First-principles data

When monoclinic Ir3Co5Ti4 [#6] is calculated with GGA-PBEsol, the calculated band gap is 0.00 eV. When a tetragonal Fe2Na2OSe2(100) slab [#139] (film thickness 6.0 Å) is calculated with HSE, the calculated band gap is 0.00 eV. We ran HSE on a (10-11) film of RhPt (about 9 Å thick ({533} on the underlying cubic axes), with Co for the outermost Pt) and found that its calculated band gap is 0.00 eV. When the (010) surface of YSeO3F [P21/m] (10.5 Å film) is calculated with GGA-PBEsol, the calculated band gap is 3.72 eV. When monoclinic Lu2Ge2O7 [#12] is calculated with LDA, the calculated band gap is 3.70 eV. We ran rVV10 on La2PbI2 [R-3m] and found that its calculated band gap is 0.23 eV. When a hexagonal Al3MnY3Ge2(10-10) slab [#189] (film thickness 11.9 Å) is calculated with HSE (remark: not the ground state), the calculated band gap is 0.00 eV. When a rhombohedral Sn2HfMg(10-10) slab [#166] (film thickness 5.7 Å) is calculated with HSE, the calculated band gap is 0.00 eV. When monoclinic Al2Cu4Ni [#8] is calculated with HSEsol, the calculated band gap is 0.00 eV. We ran r²SCAN on the (010) surface of ZrTiN2 [C2/m] (4.7 Å film) and found that its calculated band gap is 0.00 eV. We ran HSE on monoclinic V2CaO6 [#15] and found that its calculated band gap is 4.83 eV. We ran HSEsol on a tetragonal Pd3Ti(100) slab [#139] (film thickness 5.8 Å) and found that its calculated band gap is 0.00 eV. When orthorhombic NiTaSi [#62] is calculated with GGA-PBEsol, the calculated band gap is 0.00 eV. We ran GGA-PBEsol on a tetragonal ZnAg4Sc5(110) slab [#123] (film thickness 7.2 Å) and found that its calculated band gap is 0.00 eV. We ran HSE03 on an orthorhombic MoCuO4(110) slab [#63] (film thickness 9.6 Å) (remark: doubtful: the run may have ended in a false, metastable or unconverged electronic or spin state) and found that its calculated band gap is 0.91 eV. When an orthorhombic TlAg2AsS4(001) slab [#23] (film thickness 12.1 Å) is calculated with r²SCAN, the calculated band gap is 1.31 eV.